Computed values

DFT-HSE06 predicts that a Si vacancy (VSi) in zinc-blende SiGe (#216) (an ordered alloy, charge +1, spin 1/2, about C3v symmetry, nucleus: Ge with 4 Si at 2.40 to 2.41 Å, 4.0 Å from the atom with the most spin, mean of 3 alike) (remark: sensitive to the k-mesh; the isotropic part lacks core polarization) has a ⁷³Ge principal hyperfine coupling constant of smallest magnitude of -7.04 MHz, a ⁷³Ge principal hyperfine coupling constant of intermediate magnitude of -7.37 MHz and a ⁷³Ge principal hyperfine coupling constant (largest in magnitude) of -13.9 MHz.